amorphous In2O3, In atom (bonded to 5 O; to 6 O without the defect; 3.22 Å from the defect) at interstitial H (charge -1; as a hydroxyl; nearest metals In at 2.5 Å, In at 2.6 Å, In at 2.7 Å, In at 2.8 Å and In at 2.9 Å) by HSE06 on r²SCAN geometries (remark: such values missed their lab check, which had only other elements; a learned potential made the glass; it may ionize in a larger cell; metals trap two of the electrons, and in HSE06 such forms are almost never as stable as charge +1; includes a lasting rearrangement of the glass) -> ¹¹⁵In quadrupolar coupling constant C_Q 228 MHz
amorphous In-Ga-Zn oxide (In:Ga:Zn = 10:1:1), In atom (bonded to 5 O; to 6 O without the defect; 3.87 Å from the defect) at interstitial H (charge -1; as H on metal; nearest metals In at 1.7 Å, Zn at 2.2 Å, Ga at 3.0 Å, In at 3.1 Å and In at 3.5 Å) by HSE06 on r²SCAN geometries (remark: such values missed their lab check, which had only other elements; a learned potential made the glass; usually not the lowest form at this charge; includes a lasting rearrangement of the glass; the sign means little, as η is near 1) -> ¹¹⁵In quadrupolar coupling constant C_Q -352 MHz
amorphous In-Ga oxide (In:Ga = 3:1), In atom (bonded to 5 O; 3.60 Å from the defect) at an O vacancy (charge +2; the missing O was bonded to 3 In and 1 Ga; nearest metals In at 2.1 Å, In at 2.2 Å, In at 2.6 Å, Ga at 2.6 Å and In at 3.6 Å) by DFT (r2SCAN) (remark: such values missed their lab check, which had only other elements; a learned potential made the glass) -> ¹¹⁵In quadrupolar coupling constant C_Q 232 MHz, EFG tensor asymmetry 0.29
indium zinc oxide (amorphous, 2 In per 1 Zn), In atom (neighbours O at 2.01, 2.04, 2.08, 2.22 and 2.34 Å; nearest metal In at 3.23 Å; 3.64 Å from the defect) at an O vacancy (charge +2; the missing O was bonded to 4 In and 1 Zn; nearest metals Zn at 2.3 Å, In at 2.4 Å, In at 2.4 Å, In at 2.5 Å and In at 2.8 Å) by DFT (r2SCAN) (remark: such values missed their lab check, which had only other elements; a learned potential made the glass; includes a lasting rearrangement of the glass) -> ¹¹⁵In quadrupolar coupling constant C_Q 226 MHz, EFG tensor asymmetry 0.80
indium zinc oxide (amorphous, 1 In per 1 Zn), In atom (bonded to 4 O and 1 H; to 5 O without the defect; 1.82 Å from the defect) at an O vacancy holding one H (charge +1; as H on metal; the missing O was bonded to 1 In and 2 Zn; nearest metals Zn at 1.8 Å, In at 2.1 Å, Zn at 2.4 Å, Zn at 3.4 Å and Zn at 3.5 Å) by DFT (r2SCAN) (remark: such values missed their lab check, which had only other elements; a learned potential made the glass; the structure isn't a minimum in HSE06) -> ¹¹⁵In quadrupolar coupling constant C_Q 277 MHz, EFG tensor asymmetry 0.66
indium gallium oxide (amorphous, 2 In per 1 Ga), In atom (bonded to 6 O; 3.43 Å from the defect) at interstitial H (charge -1; as a hydroxyl; nearest metals In at 2.6 Å, In at 2.6 Å, In at 2.8 Å, In at 2.9 Å and In at 3.3 Å) by LAK on r²SCAN geometries (remark: such values missed their lab check, which had only other elements; a learned potential made the glass; metals trap two of the electrons, and in HSE06 such forms are almost never as stable as charge +1) -> ¹¹⁵In quadrupolar coupling constant C_Q 280 MHz
amorphous In-Ga-Zn oxide (In:Ga:Zn = 2:1:1), In atom (bonded to 4 O; to 5 O without the defect; 2.68 Å from the defect) at an O vacancy (charge +2; the missing O was bonded to 2 In, 1 Ga and 1 Zn; nearest metals In at 2.1 Å, Ga at 2.4 Å, In at 2.7 Å, Zn at 2.7 Å and In at 3.5 Å) by HSE06 on r²SCAN geometries (remark: such values missed their lab check, which had only other elements; a learned potential made the glass) -> ¹¹⁵In quadrupolar coupling constant C_Q 299 MHz
amorphous InGaZnO4 (cooled at 3 K/ps), In atom (bonded to 5 O; 3.72 Å from the defect) at an O vacancy (charge 0; the missing O was bonded to 1 In, 1 Ga and 1 Zn; nearest metals Zn at 1.5 Å, In at 1.6 Å, Ga at 2.6 Å, Ga at 3.3 Å and In at 3.7 Å) by LAK on r²SCAN geometries (remark: such values missed their lab check, which had only other elements; a learned potential made the glass) -> ¹¹⁵In quadrupolar coupling constant C_Q 98 MHz
In-Ga-Zn oxide (amorphous, 5:1:3 metal atomic ratio), In atom (bonded to 6 O at 2.13 to 2.37 Å), quenched sample no. 6, free of defects by DFT (r2SCAN) (remark: such values missed their lab check, which had only other elements; a learned potential made the glass; the sign means little, as η is near 1) -> ¹¹⁵In quadrupolar coupling constant C_Q 97 MHz, EFG tensor asymmetry 0.91
indium gallium oxide (amorphous, 1 In per 5 Ga), In atom (bonded to 5 O and 1 H; to 6 O without the defect; 1.93 Å from the defect) at an O vacancy holding two H (charge 0; as two H on metals; the missing O was bonded to 1 In and 2 Ga; nearest metals Ga at 1.6 Å, Ga at 2.1 Å, In at 2.4 Å, Ga at 3.2 Å and Ga at 3.6 Å) by HSE06 on r²SCAN geometries (remark: such values missed their lab check, which had only other elements; a learned potential made the glass; the sign means little, as η is near 1) -> ¹¹⁵In quadrupolar coupling constant C_Q -211 MHz
In-Ga-Zn oxide (amorphous, 2:1:2 metal atomic ratio), In atom (bonded to 4 O; 3.86 Å from the defect) at an O vacancy holding two H (charge 0; as two H on metals; the missing O was bonded to 3 In and 1 Zn; nearest metals In at 2.0 Å, Zn at 2.1 Å, In at 2.2 Å, In at 2.3 Å and Zn at 3.6 Å) by HSE06 on r²SCAN geometries (remark: such values missed their lab check, which had only other elements; a learned potential made the glass) -> ¹¹⁵In quadrupolar coupling constant C_Q -239 MHz
indium gallium oxide (amorphous, 1 In per 2 Ga), In atom (bonded to 6 O at 2.09 to 2.58 Å), quenched sample no. 4, free of defects by HSE06 on r²SCAN geometries (remark: such values missed their lab check, which had only other elements; a learned potential made the glass) -> ¹¹⁵In quadrupolar coupling constant C_Q 311 MHz
amorphous In-Ga-Zn oxide (In:Ga:Zn = 4:2:3), In atom (bonded to 5 O; 3.47 Å from the defect) at an O vacancy (charge +2; the missing O was bonded to 1 In, 1 Ga and 1 Zn; nearest metals In at 2.3 Å, Zn at 2.7 Å, Zn at 2.7 Å, Ga at 3.2 Å and Ga at 3.4 Å) by HSE06 on r²SCAN geometries (remark: such values missed their lab check, which had only other elements; a learned potential made the glass; includes a lasting rearrangement of the glass; the sign means little, as η is near 1) -> ¹¹⁵In quadrupolar coupling constant C_Q 204 MHz
indium zinc oxide (amorphous, 1 In per 5 Zn), In atom (bonded to 6 O; 3.55 Å from the defect) at an O vacancy holding one H (charge -1; as H on metal; the missing O was bonded to 4 Zn; nearest metals Zn at 1.7 Å, Zn at 1.8 Å, Zn at 1.9 Å, Zn at 2.1 Å and Zn at 3.2 Å) by DFT (r2SCAN) (remark: such values missed their lab check, which had only other elements; a learned potential made the glass; it may ionize in a larger cell; metals trap two of the electrons, and in HSE06 such forms are almost never as stable as charge +1) -> ¹¹⁵In quadrupolar coupling constant C_Q 206 MHz, EFG tensor asymmetry 0.77
In-Ga-Zn oxide (amorphous, 3:2:1 metal atomic ratio), In atom (bonded to 6 O; 3.57 Å from the defect) at an O vacancy holding one H (charge -1; as H on metal; the missing O was bonded to 1 In, 1 Ga and 1 Zn; nearest metals In at 1.7 Å, Ga at 1.8 Å, Ga at 2.7 Å, Ga at 3.1 Å and In at 3.7 Å) by LAK on r²SCAN geometries (remark: such values missed their lab check, which had only other elements; a learned potential made the glass; metals trap two of the electrons, and in HSE06 such forms are almost never as stable as charge +1; includes a lasting rearrangement of the glass) -> ¹¹⁵In quadrupolar coupling constant C_Q 292 MHz
In-Ga-Zn oxide (amorphous, 2:3:1 metal atomic ratio), In atom (bonded to 6 O at 2.10 to 2.30 Å), quenched sample no. 8, free of defects by DFT (r2SCAN) (remark: such values missed their lab check, which had only other elements; a learned potential made the glass) -> ¹¹⁵In quadrupolar coupling constant C_Q -146 MHz, EFG tensor asymmetry 0.43